crystal	symmetry	case	functional	remark	result
4H-SiC	P63mc	O on C's site next to a vacancy of C, in the lowest form on its migration path	DFT (r2SCAN)	a rival form or path lies close; not checked against measurements	lowest eigenvalue of the elastic dipole tensor in charge state 0 (positive for lattice expansion) -22.7 eV; intermediate principal elastic dipole component, charge 0 (sign convention: positive = expansive) 4.3 eV; highest principal component of the elastic dipole tensor, P_max (charge state 0, positive for expansion of the host) 13.0 eV
pristine RuAl(110)	-	surface Al atom (bonded to 6 Ru and 4 Al, and to I of the adsorbate; level with the adsorbate-free surface's top heavy atom) beside reacted SiH2I2 (split into SiH (on Ru), H (on Ru), I (on Ru) and I (on Al and Ru)), at a coverage of 1.00/nm²	r²SCAN ΔSCF on r²SCAN+rVV10 geometries	its lab check passed, but had no case like this; its calibration, in a metal, may not carry over; other products may be lower	Fermi-referenced Al 2p3/2 XPS binding energy calibrated to a single measured peak 72.36 eV
one added water molecule (whole or as two hydroxyls) in amorphous In-Ga-Zn oxide (In:Ga:Zn = 3:1:2)	-	charge 0, as two hydroxyls, with O bonded to Ga at 1.86 Å, Zn at 2.02 Å, and O bonded to In at 2.11 Å, In at 2.33 Å	DFT (r2SCAN)	a learned potential made the glass	highest harmonic wavenumber of the defect with the host atoms frozen 3774 cm-1; average Bader effective charge of the O in question -1.28 e
pristine Cu(111)	-	ordered monolayer of the alcohol C8H18O (R-OH → RO* + ½ H2, R = octyl), 5.21 × 10¹⁴ molecules/cm², 2 per cell	r²SCAN+rVV10 on rev-vdW-DF2 geometries	not checked against measurements	energy of reaction per attached molecule starting from the unfunctionalised substrate and the gas (negative if downhill) -0.94 eV; work function of the surface without the monolayer 4.95 eV